First-principles data

According to DFT (PBEsol), Mn2ThGe2 (I4/mmm, tetragonal) has a minimum optical phonon frequency ω_min at the Γ point (imaginary modes negative) of 114.2 cm⁻¹. According to PET-MAD-S 1.6 (machine-learned potential), TiTaS2 (Imm2) has a minimum optical phonon frequency ω_min at the Γ point (imaginary modes negative) of 135.7 cm⁻¹.